{"formula": "Mg₂CoRh₅B₂(100)", "sg": "P4/mbm", "case": "terminated by Rh over Mg", "xc": "r2SCAN meta-GGA", "surface formation energy [J/m2]": 2.2}
{"formula": "Sc₂ZrN₃(103)", "sg": "Immm", "case": "terminated by Sc₂ZrN₃ over Sc₂ZrN₃", "xc": "r2SCAN meta-GGA", "Δz of surface Sc (positive away from the slab center) [Å]": -0.09, "Δz of surface N (positive away from the slab center) [Å]": -0.02, "Δz of surface Zr (positive away from the slab center) [Å]": -0.10}
{"formula": "BiAuCl6", "sg": "P-1", "case": "(1-11) surface, ending in Cl over half a plane of Au and 3 Cl, from the bulk band edges", "xc": "HSE06 hybrid DFT", "conduction band minimum below the vacuum level [eV]": 5.9}
{"formula": "InGa₇As₈", "sg": "F4̄3m", "case": "As vacancy, 16e (0.13, 0.13, 0.13), under optimal growth conditions for forming this defect", "xc": "r²SCAN with HSE06 band edges", "remark": "further charges may be stable", "formation energy in the +1 charge state with the Fermi level at the valence band maximum [eV]": 1.37}
{"formula": "ScAu₂(101)", "sg": "I4/mmm", "case": "terminated by half a layer of Au over Au", "xc": "r2SCAN meta-GGA", "WF [eV]": 4.5}
{"formula": "SrSbAs(102̄)", "sg": "P2₁/m", "case": "terminated by Sb over Sr", "xc": "r²SCAN+rVV10", "surface formation energy [J/m2]": 0.6}
{"formula": "L21 Rh₂CuSn(111)", "case": "terminated by half a layer of Cu over Rh", "xc": "r2SCAN meta-GGA", "WF [eV]": 4.5}
{"formula": "CaSnO₃", "sg": "R3̄", "case": "O self-interstitial", "xc": "r²SCAN with HSE06 band edges", "remark": "further charges may be stable", "(−1/−2) double acceptor level above the valence band [eV]": 3.33, "(−1/−2) double acceptor level below the conduction band [eV]": 1.46}
{"formula": "X2-Er₂SiO₅(201̄)", "case": "terminated by O over O, from the bulk band edges", "xc": "r2SCAN meta-GGA", "remark": "4f levels left out", "conduction band minimum below the vacuum level [eV]": 1.4}
{"formula": "hexagonal BN", "case": "pair made of the B vacancy and the N vacancy", "xc": "r2SCAN meta-GGA", "remark": "v_B can rearrange into a lower defect", "binding energy ((V_{B}–V_{N})⁰ from V_{B}⁻¹ + V_{N}⁺¹, energy cost of separating the pair) [eV]": 4.36, "binding energy ((V_{B}–V_{N})⁻¹ from V_{B}⁻¹ + V_{N}⁰, energy cost of separating the pair) [eV]": 5.68}
{"formula": "Dy2O3", "sg": "Ia-3", "case": "interstitial H, in the growth that favours it most", "xc": "r²SCAN with HSE06 band edges", "formation energy with the Fermi level at midgap [eV]": 0.82}
{"formula": "o-HfO₂", "sg": "Pca2₁", "case": "Ag substitutional on Hf", "xc": "r²SCAN with HSE06 band edges", "unpaired-spin count for q = +1": 0.00, "unpaired-spin count for q = 0": 1, "unpaired-spin count for q = -2": 1, "unpaired-spin count for q = -3": 0.00}